First-principles data

Ge₅C₃ (space group P4̄3m)
functional: PW91
minimum optical phonon frequency ω_min at the Γ point (imaginary modes negative): 136.7 1/cm

AlB₃As₄ (space group P6̄m2)
functional: r2SCAN+rVV10
ΔE_f: 0.58 eV per atom